Computed values

amorphous InGaZnO4 of low density (4.75 g/cm³), Ga atom (bonded to 4 O at 1.79 to 1.89 Å), defect-free, quenched sample 6 by r²SCAN with semicore states (remark: such values missed their lab check; a learned potential made the glass) => quadrupole coupling C_Q of ⁷¹Ga -27.2 MHz
the reaction CCH2CHC* → CCHCHC* + H* on Ir(211) by rev-vdW-DF2 => C-H distance in the transition state (breaking bond) 1.52 Å, magnitude of the transition state's imaginary frequency (rigid slab) 940 cm-1, net Bader charge on the adsorbate in the transition state -0.67 e, zero-point correction to the forward barrier -0.16 eV
interstitial oxygen in amorphous indium gallium oxide (In:Ga = 3:1), where, in charge state 0, a peroxide bond joins an O lying 2.11 and 2.13 Å from two In atoms to an O lying 2.12 Å from In and 2.14 Å from Ga by HISS (remark: a learned potential made the glass; not checked against measurements, and a related check on crystals missed; a single hole may be bound too weakly; one site in one model) => transition level below conduction band (-1/-2) 1.80 eV, transition level above valence band (-1/-2) 1.39 eV
amorphous Al<sub>2</sub>O<sub>3</sub> with 7.2 OH/nm², reaction O-H* + Mo(NMe2)4 → O-Mo(NMe2)3* + HNMe2 (Mo(NMe2)4 = tetrakis(dimethylamido)molybdenum), at a gas pressure of 10 Pa, in a 1.11 nm² simulation cell by transition-state theory on ωB97M-V//r²SCAN+rVV10 (remark: r2SCAN+rVV10 missed its lab check on sticking probabilities; a lower path may exist; a lower, reacted state exists; a structure isn't fully relaxed; one patch of a glass that a learned potential made; the slab has a lower form) => log10 of the net rate per site in s⁻¹, ignoring competing reactions (150 °C) 4.2, log10 of the net rate per site in s⁻¹, ignoring competing reactions (250 °C) 4.1, log10 of the net rate per site in s⁻¹, ignoring competing reactions (350 °C) 3.8, log10 of the net rate per site in s⁻¹, ignoring competing reactions (450 °C) 2.8
gaseous NH2I⁺, doublet, cation of: iodoamine by ωB97X-D3(BJ) => zero-point energy 0.675 eV
amorphous Cu<sub>50</sub>Ta<sub>50</sub> with one Cu atom replaced by Si, mean of the per-site values by r2SCAN (remark: not checked against measurements; a learned potential made the glass; only 2 sites gave a value; sites were chosen for an easy hop of the host's atom) => binding energy to a neighbouring Cu vacancy (positive if they attract) 0.25 eV, barrier to hop into a neighbouring Cu vacancy 0.94 eV
the reaction Al(EtCp)Cl* → Al(EtCp)* + Cl* on Al-terminated RuAl(100) by harmonic transition-state theory on r²SCAN+rVV10//rev-vdW-DF2 (remark: the same calculation in rev-vdW-DF2 missed its lab check on barriers) => log10 of the forward rate constant in s⁻¹ (200 °C) 8.7, log10 of the forward rate constant in s⁻¹ (300 °C) 9.4, log10 of the forward rate constant in s⁻¹ (400 °C) 9.9
amorphous InGaZnO_x (In/Ga/Zn molar ratio 3/1/1), In atom (bonded to 5 O at 2.06 to 2.21 Å), pristine, quenched model 4 by r²SCAN with semicore states (remark: such values missed their lab check, which had only other elements; a learned potential made the glass) => quadrupole coupling C_Q of ¹¹⁵In 246 MHz